Q: What does r2SCAN+rVV10 give for K2NiF4-type rubidium tetrafluorozincate (remark: without LO-TO splitting)?
A: The ω_max(Γ) is 391 cm-1.

Q: What does r2SCAN give for rhombohedral Lu3IrSiTe2 (R3m)?
A: The net transport spin polarization along the majority-spin direction is 0.0 %, the ω_p,min over all directions is 1.16 eV, the largest plasma energy ħω_p along any direction is 3.38 eV, the ρλ figure of merit is 27.8 10⁻¹⁶ Ω m², the resistivity–mean free path product along the most favorable axis is 19.6 10⁻¹⁶ Ω m² and the resistivity scaling figure of merit ρ_0 × λ (worst axis) is 161.3 10⁻¹⁶ Ω m².

Q: What does r2SCAN, static, by perturbation theory give for tetragonal CaB2S4 (I-4)?
A: The powder-averaged static SHG coefficient is 6.53 pm/V and the max. static d_eff (all polarizations parallel) is 8.92 pm/V.

Task: estimate the r2SCAN+rVV10 result for trigonal Eu2SnBr6 (P-3m1) (remark: the magnetic order is undecided).
Answer: net magnetization 1.56 μB/atom